Simulation summary

(11-20) CuPt-ordered In0.5Al0.5P surface in R3m, 4.0 Å slab by PBE -> mean nearest-neighbour distance 2.367 Å, film thickness measured between the outermost atomic centers 2.655 Å, closest atom–atom distance 2.310 Å
(010) MoW2Ge2Si4 surface in Imm2, 19.6 Å slab by PBE -> mean nearest-neighbour distance 2.603 Å, film thickness measured between the outermost atomic centers 18.21 Å, closest atom–atom distance 2.525 Å
(100) tetragonal caesium superoxide surface, 11.2 Å slab by PBE -> mean nearest-neighbour distance 1.895 Å, film thickness measured between the outermost atomic centers 8.765 Å, closest atom–atom distance 1.315 Å
(101) t-hafnium dioxide surface, 11.7 Å slab by PBEsol -> mean nearest-neighbour distance 2.063 Å, film thickness measured between the outermost atomic centers 10.35 Å, closest atom–atom distance 2.039 Å
PtNiSi2 in Pmc21, (010) surface, 17.6 Å film by PBE -> mean nearest-neighbour distance 2.338 Å, film thickness measured between the outermost atomic centers 16.28 Å, closest atom–atom distance 2.287 Å
CdZnSe2 in R3m, (11-20) surface, 6.3 Å film by PBE -> mean nearest-neighbour distance 2.487 Å, film thickness measured between the outermost atomic centers 4.692 Å, closest atom–atom distance 2.415 Å
Ge2Sc2Se5 in P-3m1, sheet, 1 layer by r2SCAN+rVV10 -> mean nearest-neighbour distance 2.709 Å, thickness d from the bottommost to the topmost atom 12.74 Å, a-axis lattice constant 3.911 Å
TiGeSi in Fdd2, (010) surface, 8.5 Å film by LDA -> mean nearest-neighbour distance 2.528 Å, film thickness measured between the outermost atomic centers 6.636 Å, closest atom–atom distance 2.509 Å
(11-20) ordered Ba0.5Sr0.5F2 surface in R-3m, 8.6 Å slab by PBE -> mean nearest-neighbour distance 2.509 Å, film thickness measured between the outermost atomic centers 6.507 Å, closest atom–atom distance 2.430 Å
HfPtS2Te2 in Pm, sheet, 1 layer by PBE+D3(BJ) -> mean nearest-neighbour distance 2.531 Å, thickness d from the bottommost to the topmost atom 3.334 Å, a-axis lattice constant 3.750 Å, lattice parameter b 6.152 Å
BiSbSeTe2 in R3m, freestanding sheet, 2 ML by PBE+D3(BJ) -> mean nearest-neighbour distance 3.013 Å, thickness d from the bottommost to the topmost atom 17.06 Å, average spacing between neighboring layers 9.902 Å
(001) manganese disulphide surface in Pa-3, 5.5 Å slab by PBE -> mean nearest-neighbour distance 2.241 Å, film thickness measured between the outermost atomic centers 4.333 Å, closest atom–atom distance 2.232 Å
ZrSeTe in P3m1, freestanding sheet, 3 ML by PBE+D3(BJ) -> mean nearest-neighbour distance 2.747 Å, thickness d from the bottommost to the topmost atom 16.12 Å, average spacing between neighboring layers 6.347 Å
In4Ga2TeSe5 in Cm, sheet, 2 layers by r2SCAN+D3(BJ) -> mean nearest-neighbour distance 2.583 Å, thickness d from the bottommost to the topmost atom 13.86 Å, average spacing between neighboring layers 8.429 Å
(10-11) rhombohedral elemental antimony surface, 10.8 Å slab by PBE -> mean nearest-neighbour distance 2.966 Å, film thickness measured between the outermost atomic centers 8.960 Å, closest atom–atom distance 2.960 Å
(001) rock salt titanium(III) nitride surface in Fm-3m, 8.3 Å slab by LDA -> mean nearest-neighbour distance 2.017 Å, film thickness measured between the outermost atomic centers 6.347 Å, closest atom–atom distance 1.949 Å
(001) B1 yttrium(III) nitride surface, 14.7 Å slab by PBE -> mean nearest-neighbour distance 2.380 Å, film thickness measured between the outermost atomic centers 12.12 Å, closest atom–atom distance 2.341 Å
(11-20) NbHfCN surface in R3m, 6.4 Å slab by PBE -> mean nearest-neighbour distance 2.119 Å, film thickness measured between the outermost atomic centers 4.790 Å, closest atom–atom distance 2.076 Å
Zn5S3SeTe in Imm2, (100) surface, 8.0 Å film by PBE -> mean nearest-neighbour distance 2.359 Å, film thickness measured between the outermost atomic centers 6.949 Å, closest atom–atom distance 2.295 Å
(11-20) In3AgNi surface in P3m1, 9.3 Å slab by PBE -> mean nearest-neighbour distance 2.702 Å, film thickness measured between the outermost atomic centers 7.779 Å, closest atom–atom distance 2.588 Å
(110) tin(IV) oxide surface in I-42d, 8.3 Å slab by PBE -> mean nearest-neighbour distance 1.966 Å, film thickness measured between the outermost atomic centers 4.563 Å, closest atom–atom distance 1.943 Å
wurtzite InN in P63mc, (10-10) surface, 6.1 Å film by PBEsol -> mean nearest-neighbour distance 2.069 Å, film thickness measured between the outermost atomic centers 4.147 Å, closest atom–atom distance 2.046 Å
yttrium monoaluminate, (11-20)-oriented slab, ca. 8 Å thick, in the ordered crystal's own setting, outermost O sites occupied by S by PBEsol -> mean nearest-neighbour distance 1.991 Å, thickness d from the bottommost to the topmost atom 8.470 Å, first-neighbor distance from a substitutional site to the film's host atoms 2.285 Å
(001) NiCoGeSi surface in P21/m, 11.9 Å slab by PBE -> mean nearest-neighbour distance 2.294 Å, film thickness measured between the outermost atomic centers 10.69 Å, closest atom–atom distance 2.255 Å
(11-20) NiPdCo surface in P3m1, 5.3 Å slab by PBE -> mean nearest-neighbour distance 2.419 Å, film thickness measured between the outermost atomic centers 4.201 Å, closest atom–atom distance 2.343 Å
(100) NiCoB2 surface in Pmn21, 7.4 Å slab by PBEsol -> mean nearest-neighbour distance 1.920 Å, film thickness measured between the outermost atomic centers 5.886 Å, closest atom–atom distance 1.773 Å
zinc-blende CdTe in F-43m, (110) surface, 6.8 Å film by LDA -> mean nearest-neighbour distance 2.744 Å, film thickness measured between the outermost atomic centers 4.928 Å, closest atom–atom distance 2.733 Å
(001) fcc iridium surface, 7.7 Å slab by PBE -> mean nearest-neighbour distance 2.668 Å, film thickness measured between the outermost atomic centers 5.654 Å, closest atom–atom distance 2.668 Å
(11-20) TaTiLaO6 surface in P312, 5.3 Å slab by PBE -> mean nearest-neighbour distance 1.914 Å, film thickness measured between the outermost atomic centers 4.554 Å, closest atom–atom distance 1.760 Å
(100) NbTaCTe surface in Imm2, 4.8 Å slab by PBE -> mean nearest-neighbour distance 2.260 Å, film thickness measured between the outermost atomic centers 4.580 Å, closest atom–atom distance 1.668 Å
(110) L21-AlNi2Ti surface, 6.3 Å slab by PBE -> mean nearest-neighbour distance 2.471 Å, film thickness measured between the outermost atomic centers 4.211 Å, closest atom–atom distance 2.423 Å
Sc3AlN4 in C2/m, (010) surface, 4.6 Å film by PBEsol -> mean nearest-neighbour distance 2.012 Å, film thickness measured between the outermost atomic centers 3.072 Å, closest atom–atom distance 1.857 Å